[TPSS] CoGe2 (space group Cmce, no. 64): DOS within ~0.4 eV of EF = 0.404 states/eV per atom
[DFT-r2SCAN] InCuSe (space group Pma2, no. 28): DOS within ~0.4 eV of EF = 0.247 states/eV per atom
[revPBE] WFe (space group Cmmm), +2% uniaxial strain along [001]: DOS within ~0.4 eV of EF = 0.727 states/eV per atom, maximum site-projected spin moment = 2.114 μB
[DFT (LDA)] Sn2Pb4C3Ge3 (space group P3m1): DOS within ~0.4 eV of EF = 0.314 states/eV per atom
[DFT-r2SCAN] W3NbGeSi7 (space group I4mm, no. 107): DOS within ~0.4 eV of EF = 0.222 states/eV per atom
[PBE+D3(BJ)] WMo2SnSe8 (space group P-6m2), on the lattice of WMo2VSe8: DOS within ~0.4 eV of EF = 0.193 states/eV per atom
[WC] Ca2AgGe (space group P4/mmm, no. 123) (remark: doubtful: the average over energy may be far from the value at the Fermi level itself, and can even change the other way): DOS within ~0.4 eV of EF = 0.393 states/eV per atom
[PBE+D3(BJ)] ordered Mo0.25W0.75Te2 (space group Pm, no. 6), -2.4% uniaxial strain along [100] (remark: doubtful: the cells may differ in a second way, such as a distortion that only some of them made, so their differences needn't come from the stated change): DOS within ~0.4 eV of EF = 0.283 states/eV per atom, strain energy Es = 5.153 meV per atom, tension-positive uniaxial stress = -3.146 GPa